First-principles data

Formula; Method; Longest C–C bond in the adsorbed species [Å]; d(C–F) in the adsorbate [Å]
Si(CH3)2(OC(CF3)(CHC(CF3)(O))) adsorbate on the (111) surface of copper; rev-vdW-DF2; 1.53; 1.36